DFT results

* RbInTe2 (I4/mcm), temperature: 900, carriers: electrons, doping: 19: strained cells' stresses (r2SCAN+rVV10) longitudinal elastic modulus (AMSET input) 38 GPa
* SiSe (No. 14), temperature: 600, bands: hse06, carriers: holes, doping: 19: strained cells' stresses (r2SCAN) longitudinal elastic modulus (AMSET input) 40 GPa
* Sn2SeS (P21/c), temperature: 600, bands: hse06, carriers: holes, doping: 19: strained cells' stresses (r2SCAN+rVV10) longitudinal elastic modulus (AMSET input) 58 GPa
* CuGa3As2Te2 (No. 5), temperature: 600, bands: hse06, carriers: electrons, doping: 19: strained cells' stresses (r2SCAN) longitudinal elastic modulus (AMSET input) 107 GPa
* Cs2SnBr6 (No. 225): strained cells' stresses (r2SCAN) longitudinal elastic modulus (AMSET input) 20 GPa
* Hg2BeTe3 (No. 36): strained cells' stresses (r2SCAN+rVV10) longitudinal elastic modulus (AMSET input) 75 GPa
* Hg2CdZnS4 (No. 121): strained cells' stresses (r2SCAN+rVV10) longitudinal elastic modulus (AMSET input) 90 GPa
* PbSnO3 (No. 148): strained cells' stresses (r2SCAN+rVV10) longitudinal elastic modulus (AMSET input) 56 GPa
* Sb2TeSe2 (C2/m): strained cells' stresses (r2SCAN+rVV10) longitudinal elastic modulus (AMSET input) 48 GPa
* RbZn4P3 (No. 123): strained cells' stresses (r2SCAN+rVV10) longitudinal elastic modulus (AMSET input) 83 GPa
* ordered SrSe0.25S0.75 (No. 12): strained cells' stresses (r2SCAN+rVV10) longitudinal elastic modulus (AMSET input) 98 GPa
* Al2Si2O7 (C2/c): strained cells' stresses (r2SCAN) longitudinal elastic modulus (AMSET input) 263 GPa